DFT results

[PBE+D3] Be1 C1 O1 Si1 (Amm2): reciprocal of the direction-averaged inverse hole effective mass = 0.823 m0
[PBEsol] C1 Hf1 N1 Ti3 (Amm2), uniaxial [100] strain of -2%: V/N = 13.1 Å^3/atom
[WC] S2 Sb2 Te1 (I4/mmm) (remark: doubtful): density of states within about 0.2 eV of the Fermi energy = 0.150 states/eV per atom
[PBE] TiSTe, sheet (remark: doubtful): work function Φ = 5.06 eV
[rigid-ion Morse (force field)] eskolaite (Cr₂O₃), uniaxial [112̄0] strain of +1.5%: strain energy E_s = 1.990 meV atom⁻¹, uniaxial stress (tension positive) = 4.375 GPa
[rev-vdW-DF2] Mo1 Ta1 Te4 (P6̄m2), (0001) biaxial strain, ε = -2.4%: relative change in the (0001) interplanar spacing = 1.438 %
[PBEsol] Bi1 Li2 Nb1 O6 (R3̄): computed band gap = 1.19 eV
[PBE] CsPbF3 (Amm2): E_form = -2.51 eV per atom
[PBEsol] Al1 As1 B1 Sb1 (R3m): V/N = 20.6 Å^3/atom
[PBE] Sr3Zr2NbO9 (P-3m1), +2.25% uniaxial strain along [11-20] (remark: doubtful: the cells may differ in a second way, such as a distortion that only some of them made, so their differences needn't come from the stated change): minimum distance from Sr to its nearest neighbors = 2.711 Å
[EAM (force field)] Ta1 W6 (C2/m), (001) biaxial strain, ε = -1.2%: V/N = 15.9 Å^3/atom
[RPBE] ordered PbZr₀.₅Hf₀.₅O₃ (R3m) (remark: doubtful: it includes the strain energy of another functional's geometry): E − E(Cm) = 0.98 meV atom⁻¹